DFT results

Ta₃Mo₅ (space group Cmmm), neutral Mo_Ta (site 2 of 2), 32-atom cell, Mo-rich by r²SCAN+SOC (remark: doubtful: it includes the strain energy of another functional's geometry) => formation energy -0.15 eV
La₃GeS₂(112̄0) surface (space group P3̄m1), 8.5 Å film by SOGGA => workfunction 2.88 eV
CaPdAgZn(112̄0) surface (space group R3m), 8.8 Å film by SCAN+rVV10 => workfunction 3.90 eV
FeGe₂ (space group P4₂/mnm), neutral V_Ge, 24-atom cell by DFT (PBEsol) (remark: doubtful: the moment doesn't fit the electron count, so bands are partly filled on this k-mesh) => net magnetic moment of the simulation cell (spin only) 1.333 Bohr magnetons, largest local spin magnetic moment μ_spin 0.826 Bohr magnetons
ZrCu₅Al₇ (space group C2) by rMS-RPBEl => density of states N(E) averaged over approximately E_F ± 0.4 eV 0.256 states/eV per atom
Ruddlesden-Popper Ba2ZrO4 (space group I4/mmm), (100) surface, 10.4 Å film by r²SCAN+D3(BJ)-ATM => surface energy per unit area 1.11 J/m²
Y₂ScZn(110) surface (space group P4mm), 9.7 Å film by PET-OMAD-S (machine-learned potential) => surface energy per unit area 0.94 J/m²
MgPtPd4 (space group Cmmm), (010) surface, 5.8 Å film by HSE06 hybrid DFT => workfunction 5.02 eV
Pb₃O₄ (space group P4₂/mbc), Cr_Pb (6-fold site), 1 in 12 by HSE06 hybrid DFT => computed HOMO-LUMO energy gap ΔE_HL 1.456 eV, net magnetic moment of the simulation cell (spin only) 2 Bohr magnetons, largest local spin magnetic moment μ_spin 2.079 Bohr magnetons
La2ScTe2S2 (space group I4/mmm), neutral N interstitial, 35-atom cell, from the pure elements by HSE06 hybrid DFT (remark: doubtful: it includes the strain energy of another functional's geometry) => formation energy -2.39 eV
Ag₂TeI₄(100) surface (space group I4/m), 12.0 Å film by WC => electron affinity (EA) 5.11 eV
Ga₂BN₃(100) surface (space group Imm2), 7.4 Å film by vdW-DF2 => electron affinity (EA) 4.01 eV
MnAu₂Ga(110) surface (space group Fm3̄m), 4.5 Å film by DFT (PBEsol) => average nearest-neighbor distance 2.735 angstrom, extent of the slab's atomic coordinates along the surface normal 2.331 angstrom, shortest interatomic distance 2.731 angstrom
Fe₇Pt₆ (space group R3̄m) by DFT (PBEsol) => a-axis length 4.755 angstrom, length of lattice vector c 25.96 angstrom, ρ_calc 15.30 g/cc, average nearest-neighbor distance 2.498 angstrom, shortest interatomic distance 2.365 angstrom
BaZrIr(100) surface (space group P4/nmm), 11.7 Å film by HSE06 hybrid DFT (remark: doubtful: it includes the strain energy of another functional's geometry) => surface energy per unit area 1.03 J/m²
CoPd₂(001) surface (space group I4/mmm), 11.1 Å film by HSE06 hybrid DFT => net magnetic moment μ 0.95 μB per atom
Ti₃Ir₂CuGaAl₂(010) surface (space group Amm2), 12.4 Å film by vdW-DF-C09 (remark: doubtful: it includes the strain energy of another functional's geometry) => surface energy per unit area 2.86 J/m²
Ir₇Ga (space group Fm3̄m), Ni_Ir (next to 12 Ir), 14.3% Ni by DFT-LDA => density of states N(E) averaged over approximately E_F ± 0.4 eV 1.154 states/eV per atom
TiSn₃O₈ (space group Immm) by HSE06 hybrid DFT => hole effective mass (harmonic mean over directions) 1.514 m₀, ΔE_mix vs. P42/mnm SnO₂ and P42/mnm TiO₂ 24.59 meV atom⁻¹
TaRuRhNi (space group Pmmm) by HSE06 hybrid DFT => density of states N(E) averaged over approximately E_F ± 0.4 eV 0.487 states/eV per atom
ZrGe₂O₆, slab cut parallel to the (101̄1) plane, about 12 Å thick (on the ordered crystal's own axes) by HSE06 hybrid DFT => computed band gap 4.96 eV
Cu3TaSSe3 (space group R3m) by HSE06 hybrid DFT => electron effective mass 1.04 m₀
Zr₂TaC₂N (space group P3m1), Si_C (next to 3 Ta and 3 Zr), 1 in 8 by r2SCAN meta-GGA => substitution energy 3.44 eV
FeNb₂Te₅S (space group Cm) by rVV10 => mean interatomic distance between sulfur and its 3 nearest neighbouring atoms 2.573 angstrom, mean interatomic distance between tellurium and its 3 nearest neighbouring atoms 2.809 angstrom